Simulation summary

formula, symmetry, theory, remark, result, experimental value
Hg4FeSe5 (mercury iron selenide), No. 8, r²SCAN, the magnetic order is undecided, maximum local moment m_max 3.37 μB; saturation magnetic polarisation Js 0.00 T; magnitude of the spin polarization at the Fermi level 0.0 %, -
Cr2VF6 (chromium vanadium fluoride), No. 14, r2SCAN+U, -, maximum local moment m_max 3.13 μB; saturation magnetic polarisation Js 1.12 T; E(lowest non-FM order) − E(FM) 2.4 meV per magnetic atom, -
CaMn3O6 (calcium manganese oxide), No. 146, r²SCAN, -, maximum local moment m_max 3.85 μB; saturation magnetic polarisation Js 0.00 T; E(lowest non-FM order) − E(FM) -41 meV per magnetic atom, -
SrFe2Se4, Ama2, r2SCAN+rVV10, -, maximum local moment m_max 3.41 μB; saturation magnetic polarisation Js 0.00 T; E(lowest non-FM order) − E(FM) -447 meV per magnetic atom, -
ReF4 (rhenium fluoride), No. 12, r²SCAN, -, maximum local moment m_max 1.25 μB; saturation magnetic polarisation Js 0.00 T; E(lowest non-FM order) − E(FM) -120 meV per magnetic atom, -
RaBaFeWO6, I-4m2, r²SCAN, -, maximum local moment m_max 3.43 μB; saturation magnetic polarisation Js 0.00 T; E(lowest non-FM order) − E(FM) -9 meV per magnetic atom, -
Na2AgF4, P21/c, r²SCAN, the magnetic order is undecided, maximum local moment m_max 0.57 μB; saturation magnetic polarisation Js 0.00 T; E(lowest non-FM order) − E(FM) 0.0 meV per magnetic atom, -
trirutile FeTa2O6, -, PBE, -, maximum local moment m_max 3.37 μB; saturation magnetic polarisation Js 0.00 T; E(lowest non-FM order) − E(FM) -4 meV per magnetic atom, ordered moment 4.08 μB (for Fe)